Al2S2Se (space group I41md, no. 109) was studied in r2SCAN+rVV10, where its E_above_hull equals 20 meV/atom, its E_coh per atom equals 4.42 eV atom⁻¹ and its theoretical density equals 2.72 g/cc. CuLa4O10PtRa2 (space group Cmmm, no. 65) was studied in r2SCAN shifted to the HSE06 gap, where its energy at which direct absorption first reaches 1 per micrometre equals 3.30 eV, its calculated absorption edge offset above Eg equals 0.02 eV, its energy at which direct absorption first reaches 10 per micrometre equals 5.01 eV, its direct-transition absorption coefficient α(589 nm) equals 0.00 per μm and its ideal PCE at 0.5 μm absorber thickness (direct transitions only) equals 1.9 %. Within r²SCAN, AlScTi (space group P63/mmc, no. 194) is found to have an average volume per atom of 18.9 Å³ per atom. SrRh4Si4 (space group P42/nmc) was studied in r²SCAN, where its imaginary part of the interband dielectric function at 0.5 eV equals 71, its imaginary part of the interband dielectric function at 0.75 eV equals 45, its imaginary part of the interband dielectric function at 1 eV equals 32, its imaginary part of the interband dielectric function at 1.25 eV equals 27, its imaginary part of the interband dielectric function at 1.5 eV equals 16 and its imaginary part of the interband dielectric function at 2 eV equals 15.